Simulation summary

Compound & System & Theory & Remark & Result \\
\hline
gas-phase ion-pair formation e⁻ + Ge(OH)(dmamp) → Ge(OH)⁻ + dmamp⁺ (rearranged) + e⁻ & dmamp: 1-dimethylamino-2-methyl-2-propoxo & ωB97M-V//ωB97X-D3(BJ) & not checked against measurements & thermochemical onset at 0 K 8.61 eV \\
amorphous mixed oxide of indium, gallium and zinc in the atomic proportions 5:1:6 & O atom (bonded to 1 Ga and 2 Zn at 1.83 to 1.98 Å), quenched structure 1, no defects & LAK on r²SCAN geometries & such values missed their lab check; a learned potential made the glass & C_Q(¹⁷O) -3.94 MHz \\
vacuum-separated Hf$_{0.5}$Zr$_{0.5}$O$_{2}$ (112) slab containing 8 cation planes and constructed from the tetragonal structure (space group P42/nmc) & top and bottom each with 1 NH instead of O per 37 Å² cell, alternating atomic layers of Hf and Zr, (hkl) in the 3.6 × 3.6 × 5.2 Å setting & one-shot HSE06 on r²SCAN+rVV10 orbitals and geometries & this method missed its lab check; it may have no barrier to the lower form; sensitive to the arrangement of H; only metastable; the k-mesh can miss a band edge & E$_{vac}$ − E$_{VBM}$(bulk) on the side with the higher vacuum level 7.94 eV; ionisation energy from the bulk band edge (face with the lower vacuum level) 7.25 eV \\
In-Ga-O in the amorphous phase (In:Ga at. ratio 3:1) & O atom (bonded to 2 In and 1 Ga; 2.93 Å from the defect) at an O vacancy holding one H (charge -1; as H on metal; the missing O was bonded to 2 In and 2 Ga; nearest metals Ga at 2.0 Å, In at 2.2 Å, In at 2.4 Å, Ga at 2.5 Å and Ga at 3.3 Å) & HSE06 on r²SCAN geometries & such values missed their lab check; a learned potential made the glass; it may ionize in a larger cell; metals trap two of the electrons, and in HSE06 such forms are almost never as stable as charge +1; includes a lasting rearrangement of the glass & C_Q(¹⁷O) 6.19 MHz \\